B-type lutetium oxide, neutral interstitial lithium (Li_i), periodic cell with 30 atoms | r2SCAN | largest displacement magnitude among host-lattice atoms 0.166 angstrom
Ca3Sc3ZnS8 (R-3m) | r2SCAN | DOS within ~0.4 eV of E_F 0.247 states/eV per atom
Ag3Cu (R-3m) | r2SCAN | heat of formation 0.07 eV/atom
Sc6CuTe2 (P-62m), sulfur atom occupying a tellurium lattice site (S_Te), 1 of 6 replaced | mBEEF (remark: doubtful: it includes the strain energy of another functional's geometry) | ΔE_sub -0.28 eV
D019 Ti3Sn (P6_3/mmc), niobium atom occupying a tin lattice site (Nb_Sn), 1 of 6 replaced | PBEsol | ΔE_sub 2.00 eV
LaGa (C2/c), Sn substituting for Ga, 1 in 14 | r2SCAN | ΔE_sub -0.47 eV
ordered ZnGa1.5Al1.5 (Immm), (010) facet, d_slab = 9.9 Å | HSE06 | electron work function 4.42 eV
Ti2Mo3Si3 (Ibam) | MACE-MPA-0 (machine-learned potential) (remark: without LO-TO splitting) | maximum zone-center phonon frequency (no LO-TO splitting) 394 cm^-1